First-principles data

L12 TiRh3 by LAK (remark: not checked against measurements) → ρλ at constant λ 7.27 ×10⁻¹⁶ Ω m²
SiHI2* → SiI2* + H* on Ru/Si-terminated RuSi(110) with the CsCl structure by rev-vdW-DF2 (remark: not checked against measurements) → ΔE_rxn (species adsorbed separately) 0.46 eV
S vacancy near the interface of amorphous SiO2 on single-layer MoS2, 1.5 Å into the monolayer MoS2 from interface 1, total charge 0, reaction: the S vacancy + H2 → 2 H on its cations by RPBE (remark: one path at one site in one model; not checked against measurements) → Ea,fwd 0.94 eV, activation energy for the reverse reaction, Ea,r 0.81 eV, energy of the final state relative to the initial state 0.13 eV
clean Cu(111), reaction [C6H5S]* + Ru(EtCp)2 → EtCp* + [C6H5S]Ru(EtCp) (Ru(EtCp)2 = bis(ethylcyclopentadienyl)ruthenium) at a full inhibitor layer of benzenethiol (bound by PhSH → C6H5S* + ½ H2; 5.4 per nm²), 1.48 nm² surface unit cell, gas-phase pressure of 10 Pa by transition-state theory on optB88-vdW//r2SCAN+rVV10 (remark: not checked against measurements; a surface atom is drawn up, over an unknown barrier; an inhibitor lifts off the surface, over an unknown barrier; an unconfirmed saddle; with estimated vibrations) → log₁₀ of the net reaction rate per surface site (s⁻¹) at 150 °C, side reactions ignored -36.8, log₁₀ of the net reaction rate per surface site (s⁻¹) at 250 °C, side reactions ignored -29.2, log₁₀ of the net reaction rate per surface site (s⁻¹) at 350 °C, side reactions ignored -24.0